Simulation summary

* AlCoFe<sub>4</sub> (space group P4/mmm), (101) face, 10.7 Å film: r2SCAN+rVV10 net magnetic moment μ 2.08 μ_B/atom